Simulation summary

r2SCAN meta-GGA gives δ1-lithium zinc orthophosphate a main Raman peak position of 959 cm-1, a percentage contribution of the strongest mode to the total integrated Raman intensity of 37, a Raman efficiency dS/dΩ of the most intense line of 44 ×10⁻⁹ per cm per sr, a Raman efficiency (total) of 120 ×10⁻⁹ per cm per sr and a mean optical dielectric constant of 2.59.
r2SCAN meta-GGA predicts that YCuSeS [P3m1] has a main Raman peak position of 85 cm-1, a percentage contribution of the strongest mode to the total integrated Raman intensity of 26, a Raman efficiency dS/dΩ of the most intense line of 1500 ×10⁻⁹ per cm per sr, a Raman efficiency (total) of 5900 ×10⁻⁹ per cm per sr and a mean optical dielectric constant of 8.09.